First-principles data

compound & space group & case & functional & remark & principal ¹⁴N hyperfine value (smallest in size) [MHz] & principal ¹⁴N hyperfine value (middle in size) [MHz] & principal ¹⁴N hyperfine value (largest in size) [MHz] & core-polarization part of the isotropic ¹⁴N hyperfine coupling [MHz] \\
\hline
wurtzite GaN & P63mc & B on Ga's site next to In on Ga's site, charge +1, spin 1/2, about C1 symmetry, nucleus: N with 4 Ga at 1.95 Å, 2.97 Å from the atom with the most spin & HSE06 & - & 1.86 & 1.90 & 9.56 & -2.46 \\
w-aluminium nitride & - & point defect Ta_Al, charge -1, spin 3/2, about Cs symmetry, nucleus: N with 3 Al at 1.82 to 1.86 Å and 1 Ta at 2.08 Å, 2.08 Å from the atom with the most spin, mean of 2 alike & HSE06 & sensitive to the k-mesh & 0.25 & 2.67 & 3.75 & -1.12 \\
diamond cubic elemental silicon & - & nearest-neighbor N_Si–Se_Si pair, charge 0, spin 1/2, about C3v symmetry, nucleus: N with 3 Si at 1.83 Å, part of the defect, 4.56 Å from the atom with the most spin & HSE06 & the cell is far too small for this state; sensitive to the k-mesh & 22.6 & 22.6 & 23.9 & 0.28 \\
BN & F-43m & Co on B's site, charge +1, spin 1/2, about Cs symmetry, nucleus: N with 4 B at 1.54 to 1.57 Å, 3.96 Å from the atom with the most spin & HSE06 & - & 3.50 & 3.56 & 6.55 & -0.82 \\